DFT results

formula, system, functional, remark, BE(B 1s) relative to E_vac of the surface prior to adsorption (single-line experimental calibration) [eV]
clean (001) face of HfO₂ in the monoclinic phase, "B atom (in BH4; bonded to 4 H, and to Hf of the surface) of reacted B2H6 (split into BH2 (on Hf and O) and BH4 (on Hf)), adsorbed at a surface density of 0.95 × 10¹⁴ per cm²", r2SCAN ΔSCF on r2SCAN+rVV10 geometries, "its lab check passed, but had no case like this; the surface is metastable, as it has a lower form; other products may be lower", 194.24